r2SCAN meta-GGA run on melt-quenched amorphous InGaZnO₄ (quench rate 3 K/ps), Zn atom (bonded to 4 O; 3.92 Å from the defect) at an O vacancy holding one H (charge -1; as H on metal; the missing O was bonded to 2 In and 1 Ga; nearest metals Ga at 1.7 Å, In at 1.8 Å, In at 2.2 Å, Ga at 3.3 Å and Zn at 3.5 Å) (remark: not checked against measurements; a learned potential made the glass; it may ionize in a larger cell; metals trap two of the electrons, and in HSE06 such forms are almost never as stable as charge +1; without the cell's charged background, about 0.2 eV higher per unit of positive charge; with the core hole its sign may differ) finished: initial-state Zn 1s binding-energy shift (relative to its element's mean in the defect-free film) = 0.13 eV, initial-state Zn 1s binding-energy shift (relative to the same atom without the defect) = -0.06 eV